## HBr adsorbed on Si-terminated tetragonal WSi2(112) precovered with 6.4 Br per nm², 1.24 nm² cell
rev-vdW-DF2 results
remark: the surface itself rearranges; the layer has a lower arrangement that the search missed
r(Br–H) within the adsorbate: 1.45 Å